Computed values

* Cu₄Pd₄Mn in I4/mmm: r2SCAN meta-GGA volume 13.4 Å³/atom
* TaLaBa₂O₆ in R3̄, Hf_La, 1 in 4: MACE-MPA-0 (machine-learned potential) substitution energy -0.18 eV
* Pb4SnS3Se2 in Cm, (010) surface, 8.4 Å film: BEEF-vdW (remark: doubtful: it includes the strain energy of another functional's geometry) surface energy 0.27 J/m2
* Al₅Fe₆Mn in Cmmm, (010)-oriented surface, 6.0 Å film: SCAN+rVV10 (remark: doubtful) work function 4.71 eV
* Ti₅ZrN₆ in P4/mmm: HSE12 density of states within about 0.4 eV of the Fermi level 0.295 states/eV per atom
* Zn₂Pt₃Ti₂ in R3̄m, Ga_Zn, 1 in 8: mBEEF density of states within about 0.4 eV of the Fermi level 0.522 states/eV per atom
* PtSnZrSe₅S in Cm: r2SCAN+rVV10 volume 23.8 Å³/atom
* Sn₅Ge₅Si₂ in Pm: HSE06 hybrid DFT density of states within about 0.4 eV of the Fermi level 0.035 states/eV per atom
* RhSbS in P2₁3, (001)-oriented surface, 6.0 Å film: HSE06 hybrid DFT electron affinity 4.33 eV
* AlGaSe₃ in Cc: HSE06 hybrid DFT density 4.377 g/cm³, mean distance to the nearest neighbour 2.369 Å, lattice constant a 6.726 Å, lattice constant b 11.87 Å, lattice constant c 6.677 Å, β of the conventional cell 108.2 °
* MoHf₂SnS₈ in C2/m, neutral Liᵢ, 24-atom cell, from the pure elements: SG4 (remark: doubtful: it includes the strain energy of another functional's geometry) formation energy -2.37 eV
* InPd₃Ti₂ in P3̄m1: AM05 density of states within about 0.4 eV of the Fermi level 0.966 states/eV per atom